Calculated properties

Task: estimate the DFT-HSE06 result for Ti on Ga's site next to a vacancy of O in β-Ga2O3 [C2/m] (on the Ga site with 6 O neighbours at a mean 2.00 Å and the O site with 3 Ga neighbours at a mean 1.87 Å, net spin 1 μB at charge +2 and 0 μB at charge +1, in a metastable form at charge +2) (remark: one charge is never the lowest (negative U); the pair isn't bound at some charges; such values missed their lab check).
Answer: E(q = +2, R_eq of q = +1) − E(q = +2, R_eq of q = +2) 1.26 eV, dimensionless Huang–Rhys coupling constant S for the defect relaxing in charge state +2 from its charge +1 geometry 44, effective phonon energy ħΩ in charge state +2, along the +2/+1 configuration coordinate 24 meV, E(q = +1, R_eq of q = +2) − E(q = +1, R_eq of q = +1) 1.40 eV, dimensionless Huang–Rhys coupling constant S for the defect relaxing in charge state +1 from its charge +2 geometry 41 and effective phonon energy ħΩ in charge state +1, along the +2/+1 configuration coordinate 30 meV

Q: What does DFT-r2SCAN give for Al on Si's site next to Ge on Si's site in alpha-quartz SiO2 [P3221] (net spin 1 μB at charge 0 and 0 μB at charge -1) (remark: from an extrapolated curve; such values missed their lab check)?
A: The E(q = 0, R_eq of q = -1) − E(q = 0, R_eq of q = 0) is 0.55 eV and the dimensionless Huang–Rhys coupling constant S for the defect relaxing in charge state 0 from its charge -1 geometry is 9.4.

Q: What does DFT-HSE06 give for Pt in an interstitial position in elemental silicon (net spin 1 μB at charge +1 and 0 μB at charge 0) (remark: from an extrapolated curve; such values missed their lab check)?
A: The E(q = +1, R_eq of q = 0) − E(q = +1, R_eq of q = +1) is 0.10 eV and the dimensionless Huang–Rhys coupling constant S for the defect relaxing in charge state +1 from its charge 0 geometry is 3.8.

Q: What does HISS give for B substituting for Si next to a N vacancy defect in beta-trisilicon tetranitride (on the N site with 3 Si neighbours at a mean 1.73 Å, net spin 1 μB at charge -1 and 0 μB at charge -2) (remark: one charge is never the lowest (negative U); the pair isn't bound at some charges; such values missed their lab check)?
A: The E(q = -1, R_eq of q = -2) − E(q = -1, R_eq of q = -1) is 2.23 eV and the E(q = -2, R_eq of q = -1) − E(q = -2, R_eq of q = -2) is 1.93 eV.